First-principles data

[DD-r2SCAN] monoclinic HfO2 in P21/c, C on O's site next to La on Hf's site, on the O site with 4 Hf neighbours at a mean 2.20 Å, net spin 1 μB at charge 0 and 0 μB at charge -1 (remark: the host also self-traps holes; such barriers missed their lab check, and real ones can be far lower): hole capture barrier E_b (classical, CCD, initial charge state q = -1) = 1.56 eV, activation barrier for capture of a hole at charge -1, Marcus model = 1.43 eV
[DD-r2SCAN] beta-silicon nitride, Ti_Si–Vac_N complex, N site in a shell of 3 Si, mean radius 1.74 Å, charge states -1 and -2 with net moments of 0 μB and 1 μB respectively, the -1 state being metastable (remark: such barriers missed their lab check, and real ones can be far lower): classical electron capture barrier at charge -1 from the configuration coordinate diagram = 1.96 eV, Marcus barrier height for electron trapping at the defect with charge -1 = 1.71 eV
[HSE06] α-quartz silica in P3221, Al_Si–Zr_Si complex, μ_tot(q = +1) = 2 μB, μ_tot(q = 0) = 1 μB, q = +1 in a metastable atomic configuration (remark: the same atoms are lower as another defect; from an extrapolated curve; such barriers missed their lab check, and real ones can be far lower): hole capture barrier E_b (classical, CCD, initial charge state q = 0) = 0.22 eV, activation barrier for capture of a hole at charge 0, Marcus model = 0.23 eV
[r2SCAN] monoclinic gallium oxide, vanadium-on-Ga substitution, Ga site in a shell of 6 O, mean radius 2.00 Å, charge states +2 and +1 with net moments of 0 μB and 1 μB respectively, the +2 state being metastable (remark: from an extrapolated curve; such barriers missed their lab check, and real ones can be far lower): classical electron capture barrier at charge +2 from the configuration coordinate diagram = 0.42 eV